DFT results

| crystal | system | method | remark | thermodynamic transition level ε(+1/0) relative to the valence band maximum of amorphous Al2O3 [eV] | thermodynamic transition level ε(0/-1) relative to the valence band maximum of amorphous Al2O3 [eV] |
|---|---|---|---|---|---|
| V_O with added Cl near the a-Al2O3/a-SiO2 interface | 0.6 Å into the a-Al2O3 from interface 1 | HSE06 | one site in one model; a metastable level; includes a wider rearrangement of the stack; its depth differs with its charge; this method missed its lab check | 4.76 | 3.23 |